DFT results

Task: estimate the RPBE//rev-vdW-DF2 result for N(CH$_3$)$_2$_ads + NH$_3$_ads → HN(CH$_3$)$_2$_ads + NH$_2$_ads over Mo(111) (remark: not checked against measurements).
Answer: energy of reaction with all species adsorbed separately -0.29 eV